## BiSbTe3, two-dimensional structure
GGA-PBE results
remark: doubtful: it includes the strain energy of another functional's geometry
formation enthalpy: -0.15 eV/atom

## TaSi2 (tantalum disilicide) [I4/mmm]
GGA-PBEsol results
formation enthalpy: -0.50 eV/atom
lab value: TaSi2 (P6222): formation enthalpy = -27.9 kcal/mol (298 K)

## BaCaLuAsO6 [P42/mmc]
GGA-PBE results
formation enthalpy: -2.57 eV/atom

## Y2GaAl3N6 [Cm]
MACE-MPA-0 (machine-learned potential) results
formation enthalpy: -1.19 eV/atom

## NaAuHg [P-6m2]
RPBE results
formation enthalpy: -0.33 eV/atom

## CrWN2 [P-3m1]
PET-OMat-S (machine-learned potential) results
formation enthalpy: -0.41 eV/atom

## Y2CoIn8 [P4/mmm]
SevenNet-0 (machine-learned potential) results
formation enthalpy: -0.33 eV/atom

## Ti2Si3C3Sn2 [P3m1]
rev-vdW-DF2 results
formation enthalpy: 0.32 eV/atom

## LiIO3 [P63]
GGA-PBE results
formation enthalpy: -0.79 eV/atom
lab value: formation enthalpy = -120.31 kcal/mol (298 K)

## Pb2SSe [P2/m]
PET-MAD-S 1.6 (machine-learned potential) results
formation enthalpy: -0.69 eV/atom

## Mo9PtTiCu [P4mm]
GGA-PBE results
remark: doubtful: it includes the strain energy of another functional's geometry
formation enthalpy: 0.13 eV/atom

## Mo2CrN3 [Cmc2_1]
r²SCAN results
formation enthalpy: -0.46 eV/atom

## GaAlPSb [P3m1]
GGA-PBE results
formation enthalpy: -0.29 eV/atom

## HfMg2 [Fd-3m]
MACE-MPA-0 (machine-learned potential) results
formation enthalpy: 0.22 eV/atom

## SnGeSi6 [P-42m]
SevenNet-l3i5 (machine-learned potential) results
formation enthalpy: 0.09 eV/atom

## rutile-type zirconia
GGA-PBEsol results
formation enthalpy: -3.48 eV/atom
lab value: ZrO2 (monoclinic, P21/c): formation enthalpy = -261.5 kcal/mol (298 K)

## Re2STe3 [P3m1]
rev-vdW-DF2 results
formation enthalpy: 0.10 eV/atom

## ZrTiN2 [Cm]
LDA results
formation enthalpy: -2.20 eV/atom

## SnGe3Te4 [Pm]
SevenNet-0 (machine-learned potential) results
remark: doubtful: it includes the strain energy of another functional's geometry
formation enthalpy: -0.13 eV/atom

## HfZr2N3 [I4/mmm]
GGA-PBE results
remark: doubtful: it includes the strain energy of another functional's geometry
formation enthalpy: -1.79 eV/atom

## BiSb3Se2Te4 [R3m]
LDA results
remark: doubtful: it includes the strain energy of another functional's geometry
formation enthalpy: -0.21 eV/atom

## CsCl-type AlRu
GGA-PBEsol results
formation enthalpy: -0.62 eV/atom
lab value: formation enthalpy = -120 kJ/mol, or -0.64 eV/atom

## GeSnO4 [Cmmm]
GGA-PBE results
formation enthalpy: -1.58 eV/atom

## Ni2Si (dinickel silicide) [Fm-3m]
r²SCAN results
formation enthalpy: -0.39 eV/atom
lab value: Ni2Si (δ, orthorhombic, Pnma): formation enthalpy = -33.6 kcal/mol